{"formula": "GaMe3 adsorbed on GaN(0001), with H on three in four of the top Ga atoms", "case": "coverage 0.95 per nm², reacted: split into GaC2H6 (on H) and CH3 (on Ga), 1 Ga-C bond opened", "xc": "rev-vdW-DF2//r²SCAN+rVV10", "remark": "not checked against measurements; the slab has an unscreened polarization field; other products may be lower", "E_ads for reactive adsorption from the gas phase (negative if exothermic) [eV]": -1.71}
{"formula": "acetylacetone (enol) adsorbed on hydroxylated α-Al2O3(1-102), with 4.1 terminal OH and 4.1 bridging OH per nm²", "case": "coverage 0.82 per nm², reacted: split into C5H7O2 (on Al) and H (on O), 1 O-H bond opened", "xc": "RPBE-D3//r²SCAN+rVV10", "remark": "not checked against measurements; other products may be lower", "E_ads for reactive adsorption from the gas phase (negative if exothermic) [eV]": -1.47}